Computed values

* K₂InI₃ (Immm): r²SCAN+rVV10 valence-band separation Ev1 − Ev2 1.49 eV